the study of adsorption in BEEF-vdW (on RPBE's structures) run on Sr₂Ni₃(0001) surface [R3̄m] finished: spread of the adsorption energy of N over BEEF-vdW's ensemble = 0.38 eV
the study of adsorption in BEEF-vdW (on RPBE's structures) run on Sc4As3Se [P-6m2], (10-10) surface finished: spread of the adsorption energy of N over BEEF-vdW's ensemble = 0.28 eV
the study of adsorption in BEEF-vdW (on RPBE's structures) run on TaWB₂(210) surface [P2₁/m] finished: spread of the adsorption energy of N over BEEF-vdW's ensemble = 0.18 eV